Within r²SCAN+rVV10 and r²SCAN, Au<sub>2</sub>O(SeO<sub>3</sub>)<sub>2</sub> in Pba2 (remark: signs depend on the cell's orientation) is found to have a piezo constant e15 of -0.11 C/m2, a piezo constant e24 of -0.13 C/m2, a piezo constant e31 of -0.03 C/m2, a piezo constant e32 of -0.03 C/m2 and a piezo constant e33 of -0.45 C/m2.
Within r²SCAN, strontium thiocyanate in C2/c is found to have a fixed-lattice dE_VBM/dT at 300 K of 0.83 meV/K, a VBM ZPR (fixed lattice) of 183 meV and an electron–phonon renormalisation of the valence band maximum at 300 K with fixed lattice parameters of 365 meV.
Within HSE06 + SOC, conduction electrons in B-tantala is found to have a max. power factor/τ (T = 300 K) of 19 ×10¹⁰ W/(m K² s), a max. power factor/τ (T = 600 K) of 31 ×10¹⁰ W/(m K² s) and a max. power factor/τ (T = 900 K) of 37 ×10¹⁰ W/(m K² s).
Within r²SCAN, Ba<sub>7</sub>Zr(BO<sub>3</sub>)<sub>6</sub> in R-3 (temperature: 300 K) is found to have a frequency below which phonons contribute 50% of κ<sub>L</sub> of 36 1/cm and a frequency below which phonons contribute 90% of κ<sub>L</sub> of 154 1/cm.
AsMgO6Pt in P-31c, trigonal was studied in r²SCAN, where its DOS-weighted average phonon frequency ω<sub>av</sub> equals 410 1/cm, its Debye temperature θ<sub>D</sub> from the average phonon frequency equals 786 K, its largest phonon band gap equals 77 1/cm, its ZPE equals 76.2 meV atom⁻¹ and its specific heat capacity at constant volume c<sub>V</sub> (T = 298 K) equals 0.411 J/g·K.
GeSbSe in Pnna (at 600 K) was studied in r²SCAN+rVV10, where its frequency below which phonons contribute 50% of κ<sub>L</sub> equals 22 1/cm and its frequency below which phonons contribute 90% of κ<sub>L</sub> equals 89 1/cm.
Within HSE06, Cd<sub>3</sub>ZnO<sub>4</sub> in Pmn2<sub>1</sub> is found to have an optical permittivity ε<sub>opt</sub> of 4.47, a n of 2.12, a birefringence of 0.003, a sub-bandgap reflectance of 0.128 and an electronic polarizability volume of 15.4 Å³ per formula unit.
SrCa<sub>4</sub>P<sub>8</sub> in C2/m (temperature: 600 K) was studied in r²SCAN, where its phonon thermal conductivity in the a direction inside one 100 nm grain equals 1.7 W/(m·K), its lattice thermal conductivity κ<sub>L</sub> of an individual 100 nm crystallite along the b axis equals 1.4 W/(m·K) and its κ<sub>L</sub> along c in a single 100 nm grain equals 2.0 W/(m·K).
Within r²SCAN + SOC, conduction electrons in CaAl<sub>2</sub>TiO<sub>6</sub> in C2/c (remark: The electrons are so heavy that they may hop rather than move in bands, which the calculation assumes) is found to have a Seebeck coefficient at 600 K and a carrier concentration of 1e+18 cm⁻³ of -826 uV/K, a Seebeck coefficient at 600 K and a carrier concentration of 1e+19 cm⁻³ of -627 uV/K, a Seebeck coefficient at 600 K and a carrier concentration of 1e+20 cm⁻³ of -429 uV/K and a Seebeck coefficient at 600 K and a carrier concentration of 1e+21 cm⁻³ of -228 uV/K.
Within HSE06 + SOC, conduction electrons in Sr<sub>2</sub>PdTiO<sub>6</sub> in I4/m is found to have a Seebeck coefficient at 600 K and a carrier concentration of 1e+18 cm⁻³ of -649 uV/K, a Seebeck coefficient at 600 K and a carrier concentration of 1e+19 cm⁻³ of -451 uV/K, a Seebeck coefficient at 600 K and a carrier concentration of 1e+20 cm⁻³ of -259 uV/K and a Seebeck coefficient at 600 K and a carrier concentration of 1e+21 cm⁻³ of -95 uV/K.
Within r²SCAN + SOC, Y<sub>6</sub>NiBr<sub>10</sub> in P-1 (remark: The undoped crystal's own electrons and holes change the coefficient by 10 μV/K or more up to 10¹⁹ per cm³ at 600 K and up to 10²⁰ at 900 K, and the second set's often at heavier doping and lower temperature too. Those values, of which some even have their sign reversed, hang on the gap, and on giving electrons and holes the same relaxation time. r2SCAN usually makes a gap too narrow. HSE06 gives these bands a gap of 0.86 eV) is found to have an intrinsic electrical conductivity in the most conductive direction divided by the relaxation time at 300 K of 5e-05 ×10¹⁸ per Ω m s, an intrinsic electrical conductivity in the most conductive direction divided by the relaxation time at 600 K of 0.041 ×10¹⁸ per Ω m s, an intrinsic electrical conductivity in the most conductive direction divided by the relaxation time at 900 K of 0.45 ×10¹⁸ per Ω m s, an undoped σ/τ along the second-best conducting axis at 300 K of 4.3e-05 ×10¹⁸ per Ω m s, an undoped σ/τ along the second-best conducting axis at 600 K of 0.037 ×10¹⁸ per Ω m s and an undoped σ/τ along the second-best conducting axis at 900 K of 0.43 ×10¹⁸ per Ω m s.
Ca2TiSn2O8 in C2/m (at 300 K) was studied in r²SCAN, where its lattice thermal conductivity equals 7.1 W/(m·K), its lattice thermal conductivity without isotope scattering equals 7.2 W/(m·K), its κ<sub>lat</sub> (grain size 100 nm) equals 4.4 W/(m·K), its phononic thermal diffusivity equals 3.0 mm²/s, its isochoric heat capacity Cv equals 2.41 MJ/(m³ K) and its heat-capacity-weighted anharmonic linewidth (% of frequency) equals 2.3.